DFT results

rutile SnO2 (P42/mnm), vacancy of O next to a vacancy of Sn, charge -1, spin 1/2, about C1 symmetry, nucleus: Sn with 6 O at 1.97 to 2.10 Å, 3.82 Å from the atom with the most spin
functional: PBEsol on HSE06 geometries
remark: the isotropic part lacks core polarization
isotropic ¹¹⁹Sn hyperfine coupling a: 52.4 MHz
axial ¹¹⁹Sn hyperfine coupling b (A∥ = a + 2b): -0.35 MHz